According to DD-RSH-CAM with spin-orbit coupling, WZ GaAs has a computed lowest direct band-to-band transition energy minus band gap in DD-RSH-CAM of 0.00 eV.
According to DD-RSH-CAM with spin-orbit coupling, antifluorite Mg2Ge [Fm-3m] has a computed lowest direct band-to-band transition energy minus band gap in DD-RSH-CAM of 1.28 eV.
According to DD-RSH-CAM with spin-orbit coupling, TlSiH2Br [P21/m] has a computed lowest direct band-to-band transition energy minus band gap in DD-RSH-CAM of 0.34 eV.
According to DD-RSH-CAM with spin-orbit coupling, matlockite (PbClF) [No. 129] has a computed lowest direct band-to-band transition energy minus band gap in DD-RSH-CAM of 0.12 eV.